Computed values

[r²SCAN ΔSCF] hexagonal La₂O₃, nearest-neighbor Al(La)–Si(La) pair, charge -1, atom: O with 1 Si at 1.72 Å and 3 La at 2.54 to 2.80 Å, 1.7 Å from the defect (remark: such values missed their lab check): O 1s core-level shift relative to the same site in the perfect crystal = 0.62 eV, O 1s binding energy minus its site-averaged value in the defect-free lattice = 0.75 eV, initial-state term of ΔE_B(O 1s) (defective minus perfect crystal, same site) = 0.37 eV, core-hole screening component of the oxygen 1s XPS chemical shift vs. the same crystallographic site in the defect-free crystal = 0.25 eV